Simulation summary

Na4OBrI (I4mm)
functional: SevenNet-l3i5 (machine-learned potential)
C44: 9.20 GPa
Poisson's ratio (Hill): 0.266
longitudinal sound velocity v$_{l}$ (polycrystalline): 3.418 km/s
isotropic aggregate V$_{S}$: 1.931 km/s
θ$_{D}$ from elastic constants: 221.4 K

hexagonal LaZrNi$_{4}$Ga$_{2}$ (P$\bar{6}$m2, No. 187)
functional: DFT (r2SCAN)
a-axis lattice constant: 4.123 Å
lattice parameter c: 8.777 Å
calculated density: 7.766 g/cm³
average nearest-neighbour interatomic distance: 2.534 Å

In5AlAs6 (P-4m2), on the lattice of In5AlP6
functional: TASK
calculated E$_{gap}$: 1.6 eV

rhombohedral ScY$_{2}$AlN$_{4}$ (R$\bar{3}$m, No. 166)
functional: DFT (r2SCAN)
calculated lowest direct bandgap: 1.715 eV

Mn2RuC6N6 (P-31m)
functional: WC
remark: not the ground state
magnetic moment per atom: 0.7 μ_B/atom

rhombohedral HgSnAsSb (R3m, No. 160)
functional: optB88-vdW
volume: 33 A^3/atom

monoclinic In$_{2}$Sb$_{2}$TeSe$_{5}$ (Pm, No. 6)
functional: PBEsol+D3
calculated E$_{gap}$: 0.3 eV

YNi3Au2 (P6/mmm)
functional: MACE-MPA-0 (machine-learned potential)
lowest optical-branch frequency at the BZ center (negative for an imaginary mode): 28.45 1/cm